Computed values

According to r²SCAN, ZnLi₂SiS₄ (space group I4̄2m, #121) (remark: without LO-TO splitting) has a highest-frequency Γ mode without LO–TO splitting of 532 1/cm.